First-principles data

formula & space group & case & method & γ_surf [J/m2] \\
\hline
intermetallic Fe3Pd5(111) surface & #65 & - & r2SCAN & 1.8 \\
zirconium aluminum germanide (Zr4AlGe7) & #119 & (001)-oriented surface & r2SCAN & 1.3 \\